Simulation summary

Calculations on butanal adsorbed on amorphous Si2N2O with 1.7 NH2, 3.4 OH and 3.4 NH per nm² (associative (non-dissociative) adsorption at 0.85 nm⁻²) with r2SCAN+rVV10 (remark: one small patch, and a learned potential made the glass; the surface is metastable, as it has a lower form) yield an E_def(surface) of 3.13 eV, a ΔE_def of the adsorbate of 2.15 eV, an interaction energy between the distorted adsorbate and distorted surface of -6.62 eV and an E_ads,nl (nonlocal dispersion part of the adsorption energy) of -0.36 eV.
Calculations on (1-ethyl-1,4-cyclohexadiene)(ethylbenzene)ruthenium adsorbed on amorphous SiO2 film surface with an areal OH density of 4.1/nm² (1.45 nm² periodic slab model) with transition-state theory on ωB97M-V//r2SCAN+rVV10 (remark: not checked against measurements; one patch of a glass that a learned potential made; the reference surface relaxed to a lower form; the slab has a lower form) yield an activation energy of non-dissociative desorption at 250 °C (Arrhenius) of 1.23 eV, a log10 of the molecular desorption rate constant in s⁻¹ at 150 °C of 4.1, a log10 of the molecular desorption rate constant in s⁻¹ at 250 °C of 6.9, a log10 of the molecular desorption rate constant in s⁻¹ at 350 °C of 8.8 and a log10 of the molecular desorption rate constant in s⁻¹ at 450 °C of 10.1.
With HSE06, we obtain for Pt on Al's site in wurtzite AlN [P63mc] (neutral, 3 unpaired electrons) an isotropic on-site force constant of Pt of 11.8 eV/Å².
With r2SCAN+rVV10, we obtain for O3 on hydroxylated anatase TiO2(001) with 4.7 terminal OH per nm² (associative (non-dissociative) adsorption at 0.78 nm⁻²) (remark: the real surface's reconstruction is left out) a shortest interfacial O-Ti bond, adsorbate O to substrate Ti of 2.50 angstrom and a largest adsorption-induced change in O-O bond length of 0.010 angstrom.